Calculated properties

1. bare Ru(0001), reaction Hf(NO3)4 → Hf(NO3)4* (between the inhibitors) at a full inhibitor layer of acetylacetone (enol) (bound by Hacac → C5H7O2* + ½ H2; 2.5 per nm²), 1.57 nm² cell: r2SCAN+rVV10 (remark: not checked against measurements; the adsorbed precursor is ionized, so this holds only at about one per cell; the inhibitors move aside, over an unknown barrier; the top may be a constrained point on the way into the layer) activation barrier relative to the adsorbed state 0.66 eV
2. (N₂)_S in free-standing monolayer 2H-WS₂: dielectric-dependent range-separated hybrid r2SCAN (remark: the same atoms are lower as another defect; such values missed their lab check) donor level (0/+) above Ev 0.42 eV, donor level (0/+) below Ec 2.51 eV, (+1/0) transition level referenced to vacuum -6.01 eV, acceptor level (-/0) above Ev 2.71 eV, acceptor level (-/0) below Ec 0.21 eV, (0/-1) transition level referenced to vacuum -3.72 eV